Computed values

According to DD-PBE0 on HSE06 geometries, a defect pair of tantalum substituting for hafnium and scandium substituting for hafnium in ferroelectric orthorhombic HfO₂ (charge +1, spin 1/2, about C1 symmetry, nucleus: Ta with 7 O at 1.89 to 2.21 Å, part of the defect, 3.48 Å from the atom with the most spin) (remark: transition-metal guests' couplings missed their lab check; the PAW potential made test molecules' isotropic parts too large; the electron may be partly the host's own; the isotropic part lacks core polarization) has an isotropic hyperfine interaction parameter for tantalum-181 of -0.99 MHz.
According to LAK on r2SCAN geometries, a Ga atom (with a share of the trapped electrons; neighbours O at 1.84, 1.89 and 1.96 Å; nearest metal Zn at 2.52 Å; 1.59 Å from the defect) at an O vacancy holding one H (charge -1; as H on metal; the missing O was bonded to 1 Ga and 2 Zn; nearest metals Zn at 1.4 Å, Ga at 1.6 Å, Zn at 2.3 Å, Zn at 3.2 Å and Zn at 3.3 Å) in amorphous gallium zinc oxide with an atomic Ga:Zn ratio of 1:2 (remark: such values missed their lab check; a learned potential made the glass; metals trap two of the electrons, and in HSE06 such forms are almost never as stable as charge +1) has a ⁷¹Ga QCC (C_Q) of -23.1 MHz and an EFG asymmetry parameter η of 0.77.
At the rev-vdW-DF2 level, the reaction N2H4* → 2 NH2* on Rh(111) precovered with 1.9 (MeCp) per nm² (1.57 nm² cell) (remark: this method missed its lab check on clean surfaces' barriers; the clean surface's cell may differ in width) shows a transition-state destabilization relative to the clean surface, both energies referenced to the gas (positive = less stable) of 0.41 eV.
At the HSE06 hybrid DFT level, the oxygen vacancy with an added hydrogen atom near the interface of amorphous Al₂O₃ deposited on β-Ga₂O₃(2̄01) (1.4 Å into the amorphous Al2O3 from interface 1) (remark: one site in one model; a lower structure may be missing; the passivant doesn't stay bonded at the defect; its depth differs with its charge; not checked against measurements) shows a passivation reaction energy (negative if exothermic) exchanging atoms with H2 molecules (Fermi level at mid-gap of β-Ga2O3) of -1.78 eV.
According to r2SCAN meta-GGA, H_i near the Al₂O₃/InAs(001) interface with In termination (0.1 Å into the amorphous Al2O3 from interface 2, the lower cation-terminated (001) face of InAs against Al2O3, bonded to 1 O at charge +1, bonded to 1 O at charge -1, Fermi level at the VBM of InAs, against H2 molecules) (remark: one site in one model; includes a wider rearrangement of the stack; an unsure charge correction; not checked against measurements) has an E_form(q = +1) of -1.01 eV.
At the LAK on r2SCAN geometries level, an O atom (bonded to 2 In and 1 Ga; 2.65 Å from the defect) at an O vacancy holding two H (charge +2; as one H on metal and a hydroxyl; the missing O was bonded to 1 In and 2 Ga; nearest metals Ga at 1.9 Å, In at 2.2 Å, Ga at 2.5 Å, Ga at 2.8 Å and Ga at 3.6 Å) in amorphous In-Ga oxide (In:Ga = 1:2) (remark: such values missed their lab check; a learned potential made the glass) shows a ¹⁷O quadrupolar coupling constant C_Q of 4.34 MHz.
According to HSE06 ΔSCF on r2SCAN geometries, the nearest metal to an H on metal at an O vacancy holding one H (charge +1) in amorphous oxide with a metal composition of In:Ga:Zn = 4:1:1 (remark: not checked against measurements; a learned potential made the glass; without the cell's charged background, about 0.2 eV higher per unit of positive charge) has a mean Ga 2p core-level binding-energy shift over 6 Ga sites (relative to the Ga mean in the defect-free film) of 0.16 eV, a Ga 2p binding energy minus its mean value in the defect-free film (minimum over 6 Ga sites) of -0.01 eV and a Ga 2p BE shift vs. the defect-free film's Ga mean (highest of 6 sites occupied by Ga) of 0.55 eV.
According to r2SCAN meta-GGA, AlAs:Se (F-43m, N_Se = 6.8×10²⁰ cm⁻³, 3.12% of As sites) (periodic array of neutral dopants, at the undoped r2SCAN lattice, no spin-orbit coupling) (remark: not checked against measurements) has a valence-band shift ΔE_v relative to the undoped crystal, aligned at the host cores of -0.058 eV, an unfolded spectral weight of the valence band maximum of 98 %, an atom-projected weight of Se at the valence band edge E_V of 1.2 %, a host-core-aligned shift of the conduction band minimum (CBM) with doping of -0.044 eV, a conduction-band-edge spectral weight after doping of 98 % and a Se-projected weight of the conduction-band edge of 2.6 %.
At the optB88-vdW//rev-vdW-DF2 level, CH₃CH₂I on the (111) face of iridium precovered by N,N′-dimethylacetamidinate at 2.5 per nm² (1.61 nm² cell, Me-amd: N,N'-dimethylacetamidinate) (remark: the same calculation in rev-vdW-DF2 missed its lab check on clean surfaces) shows an adsorption energy (negative values indicate binding) of -0.80 eV.
According to RPBE + harmonic transition-state theory on rescaled r2SCAN geometries and vibrations, diffusion of interstitial iodine in AlTiN₂ [I4₁/amd] (at rest I takes a site of N and pushes that atom out, in the fastest direction, within the (001) plane) (remark: not checked against measurements; the small cell strains the interstitial, raising its energy; the small cell strains the saddle, raising its energy; one saddle of the network is mostly a move of host atoms, with an assumed prefactor; a lower path may have been missed; most of the impurity would be trapped at vacancies, so a measured diffusivity would be lower; reaching this path from the most stable site may cost more) has a log₁₀[D(100 °C)/(m² s⁻¹)] of -55.6, a log₁₀[D(400 °C)/(m² s⁻¹)] of -34.2, a log₁₀[D(800 °C)/(m² s⁻¹)] of -24.2, a diffusion activation energy Q (from the slope of the Arrhenius plot at 400 °C) of 3.57 eV and a log10 of the diffusion pre-exponential factor D_0 (m²/s) at 400 °C of -7.4.
At the rev-vdW-DF2 level, an ordered monolayer of the carboxylic acid C7HF5O2 (R-COOH → RCOO* + ½ H2, R = pentafluorophenyl) on bare RuAl(110) (2.66 molecules per nm², 1 per cell) (remark: this kind of calculation missed its lab check; r2SCAN+rVV10's magnetism here may be an artefact; such changes were mostly too negative) shows a work function difference (coated minus uncoated) of 0.26 eV.
At the HISS level, chlorine substituting for phosphorus in zinc-blende GaP (net spin 1 μB at charge +1 and 0 μB at charge 0) (remark: one charge is never the lowest (negative U)) shows a mass-weighted atomic displacement between the relaxed +1 and 0 charge states of 12.44 amu^½ Å and a ΔR_max between charge states +1 and 0 of 0.93 angstrom.
According to PBEsol on HSE06 geometries, a regular Si-Si bond with added O (charge 0; 1.5 Å into the Si from the interface; nearest its centre are O at 0.4 Å, Si at 1.5 Å and Si at 1.5 Å) in a stack of Si(001) with an overlayer of SiO₂ (model 3) (remark: atoms' shifts narrowly missed their lab check; one small model of the interface) has a change in initial-state O 1s binding energy caused by the defect at one atom 5.0 Å from its centre of -0.08 eV and a change in initial-state Si 2p binding energy caused by the defect at one atom 5.1 Å from its centre of -0.06 eV.
At the DD-PBE0 on HSE06 geometries level, Mn on Ge's site in diamond-cubic Ge [Fd-3m] (at the measured lattice, charge -2, spin 5/2, about Td symmetry, nucleus: Ge with 4 Ge at 2.44 to 2.45 Å, 8.0 Å from the atom with the most spin, mean of 12 alike) (remark: the isotropic part lacks core polarization) shows a ⁷³Ge isotropic HF parameter a of -0.94 MHz and an anisotropic ⁷³Ge hyperfine coupling constant b (A∥ = a + 2b) of -0.04 MHz.
At the r2SCAN+rVV10 level, a freestanding Hf₀.₅Zr₀.₅O₂ membrane with (100) faces and 8 cation layers, derived from the tetragonal P42/nmc polymorph (indexed on a 3.6 × 3.6 × 5.2 Å cell, Hf and Zr in alternate planes, with 3 HF taken up on each face per 37 Å² cell) (remark: not checked against measurements; it may have no barrier to the lower form; sensitive to the arrangement of H; only metastable) shows a relaxation of the metal-layer spacing d_1,2 compared with the bulk crystal (first layer on the side with the higher vacuum energy level) of -3.0 %, a relaxation of the metal-layer spacing d_2,3 compared with the bulk crystal (first layer on the side with the higher vacuum energy level) of 1.4 %, a relaxation of the metal-layer spacing d_3,4 compared with the bulk crystal (first layer on the side with the higher vacuum energy level) of -1.9 %, a relaxation of the metal-layer spacing d_4,5 compared with the bulk crystal (first layer on the side with the higher vacuum energy level) of 2.4 %, a relaxation of the metal-layer spacing d_5,6 compared with the bulk crystal (first layer on the side with the higher vacuum energy level) of 0.3 % and a relaxation of the metal-layer spacing d_6,7 compared with the bulk crystal (first layer on the side with the higher vacuum energy level) of 3.2 %.
According to DFT (PBEsol), the band of the Ta-N stretch of N bonded to two C and Ta (2 modes per cell) at the reacting site after the step Ta(NMe2)5 → Ta(NMe2)4* + NMe2* on bare Ru(0001) surface (1.0 nm² cell) (remark: such values missed their lab check in r2SCAN+rVV10; another conformer than in r2SCAN+rVV10; the product may have lower forms) has an intensity-weighted ⟨ν̃_harm⟩ of 326 1/cm.
According to r2SCAN meta-GGA, osmium substituting for silicon in 4H-SiC (4H polytype, charge 0, on the Si site with 4 C at 1.89 to 1.90 Å, atom: Si with 4 C at 1.86 to 1.89 Å, 3.1 Å from the defect) has a ground-state partial charge on silicon from Bader analysis of 2.74 e and a change in Si Bader charge relative to the perfect crystal of 0.00 e.
According to HSE06 ΔSCF on r2SCAN+rVV10 geometries, an O atom (bonded to Mo, and to La of the surface) of intact adsorbed MoO2Cl2 on hydroxylated (0001) surface of hexagonal La₂O₃ with 10.0 OH groups per nm² (coverage 0.83 per nm²) (remark: its lab check passed, but had no case like this; one of several forms of this termination; the surface is metastable, as it has a lower form; partly dissociated, with a bond stretched by over 18%; the substrate's O line converged slowly; a bond of the surface opens; a little less sure, as it converged slowly) has an O 1s BE shift from the substrate signal of 2.23 eV.
At the r2SCAN+rVV10 level, a HfN/Hf₀.₅Zr₀.₅O₂/HfN capacitor (polar Pca2_1 (001) film, (110) electrodes, short-circuited) (8 cation planes thick, ordered alloy, rock-salt HfN strained to fit the film, abrupt single-domain model, polarization counted from cubic fluorite) (remark: not checked against measurements; the electrode is strained by up to 5.1%) shows an out-of-plane E-field in the film (negative if depolarizing) of -3.2 MV/cm.
At the ωB97X-D3(BJ) level, the product complex for the gas-phase abstraction reaction HfF₄ + SiCl₃ → HfF₃ + SiCl₃F (doublet) shows a r_Hf–F (bond cleaved in the reaction) of 2.35 angstrom, a Hf–F Mayer BO (bond cleaved in the reaction) of 0.22, a separation of the silicon and fluorine atoms between which the reaction forms a bond of 1.67 angstrom and a Mayer bond order of the new Si–F bond made by the reaction of 0.89.
At the r2SCAN+rVV10//rev-vdW-DF2 level, SiH2Cl adsorbed on Si-terminated MnP-type RhSi(011) (axes b < a < c) precovered with 12.6 Si per nm² (1.58 nm² cell) (remark: the same calculation in rev-vdW-DF2 missed its lab check on clean surfaces; an adsorbed state may be short-lived; the search may have missed a lower arrangement of the layer) shows a weakening of adsorption relative to the clean surface (positive if weaker) of 0.68 eV.
At the r2SCAN+rVV10 level, a single Mg adatom on Zr(0001) (remark: this method missed its lab check on barriers; the slab's magnetism may be an artefact) shows an E_a for hopping along the fast-diffusion direction of 0.036 eV.
According to PW6B95-D3(BJ)//ωB97X-D3(BJ), the product complex of the gas-phase ligand exchange MoO2(acac)2 + BCl3 → MoO2(acac)Cl + BCl2OC(CH3)(CHC(CH3)(O)) (singlet; acac: acetylacetonate) (remark: not checked against measurements) has an enthalpy relative to the separated reactants at 298 K of -146.7 kJ mol⁻¹.
According to r2SCAN molecular dynamics, one impact of a neutral 25 eV C atom on bare silicon (100) with p(2×2) dimer buckling (incident along the normal, aimed at a point 0.1 Å from the highest Si atom, on a line that passes 0.10 Å from Si at the top and 1.82 Å from Si 1.4 Å below the top, slab at 0 K, depths below the host's highest atom, negative above it) (remark: one trajectory, not a mean) has an instantaneous penetration depth of the projectile at 22.1 fs of -1.59 angstrom and an instantaneous penetration depth of the projectile at 29.5 fs of -2.17 angstrom.